Calculated properties

* Ga₂VO₄ [P4₁22]: r2SCAN+U bulk modulus 202 GPa
* RhAs₂ [P2₁/c]: r2SCAN+rVV10 bulk modulus 152 GPa